{"compound": "bare Mo(110)", "system": "one impact of a neutral 25 eV Ar atom, incident along the normal, aimed at a point 0.1 Å from the highest Mo atom, on a line that passes 0.10 Å from Mo at the top and 1.47 Å from Mo 2.1 Å below the top, slab at 0 K, depths below the host's highest atom, negative above it", "method": "r²SCAN molecular dynamics", "remark": "one trajectory, not a mean", "gain in potential energy (at 1.2 fs) [eV]": -0.03, "gain in potential energy (at 7.1 fs) [eV]": -0.03, "gain in potential energy (at 13 fs) [eV]": 0.09, "gain in potential energy (at 19 fs) [eV]": 1.20, "gain in potential energy (at 25.5 fs) [eV]": 12.72, "gain in potential energy (at 28.5 fs) [eV]": 18.77}